DFT results

monoclinic Dy2W3O12 in No. 15, temp. 600 K / r²SCAN / frequency below which heat is carried (50%) 48 cm-1 / frequency below which heat is carried (90%) 433 cm-1
monoclinic Zn2HfO4 in No. 12 / r²SCAN (remark: without LO-TO splitting) / top optical phonon 737 cm-1
hexagonal NaSnP in No. 186 / r2SCAN+rVV10 / rms displacement along one axis at 298 K (Na) 0.158 Å / rms displacement along one axis at 298 K (Sn) 0.117 Å / rms displacement along one axis at 298 K (P) 0.119 Å
triclinic K2Ni(H2P2O7)2·2H2O in No. 2 / r2SCAN+U and HSE06 / static permittivity 5.4
orthorhombic Ba2Sr2Y2Cu6O13 in No. 42, temp. 300 K / r²SCAN / lattice thermal conductivity 2.1 W/(m K) / isotopically pure lattice thermal conductivity 2.1 W/(m K) / lattice thermal conductivity in 100 nm grains 1.9 W/(m K) / lattice thermal diffusivity 0.82 mm²/s / isochoric heat capacity 2.57 MJ/(m³ K) / heat capacity weighted anharmonic linewidth percent of frequency 4.5
tetragonal Cu3PS4 in No. 121 / r²SCAN / energy of formation -0.36 eV/atom
CaNi2O4 in Pbcm / HSE06 / electronic permittivity 6.83 / refractive index 2.61 / birefringence 0.143 / reflectance below the gap 0.199 / electronic polarisability 11.1 Å³ per formula unit
K2Mg2Si2O7 in P-31m, at 600 K / r²SCAN / median free path (heat carriers) 6.7 nm / median speed (heat carriers) 4.1 km/s / median lifetime (heat carriers) 1.7 ps
cubic LiBaH3 in No. 221, temp. 300 K / r²SCAN / median free path (heat carriers) 59 nm / median speed (heat carriers) 2.5 km/s / median lifetime (heat carriers) 25 ps
orthorhombic SrLaAgSe2S in No. 63, p-type transport / HSE06 + SOC / Seebeck coefficient at 600 K (doping 1e+18 per cm³) 633 μV/K / Seebeck coefficient at 600 K (doping 1e+19 per cm³) 436 μV/K / Seebeck coefficient at 600 K (doping 1e+20 per cm³) 246 μV/K / Seebeck coefficient at 600 K (doping 1e+21 per cm³) 105 μV/K
tetragonal BeCN2 in No. 122, CB electrons / r2SCAN + SOC / Seebeck coefficient at 300 K (doping 1e+18 per cm³) -548 μV/K / Seebeck coefficient at 300 K (doping 1e+19 per cm³) -351 μV/K / Seebeck coefficient at 300 K (doping 1e+20 per cm³) -167 μV/K / Seebeck coefficient at 300 K (doping 1e+21 per cm³) -58 μV/K
rhombohedral MgAl2TiO6 in No. 146 / HSE06 / electronic permittivity 3.70 / refractive index 1.92 / birefringence 0.062 / reflectance below the gap 0.100 / electronic polarisability 10.5 Å³ per formula unit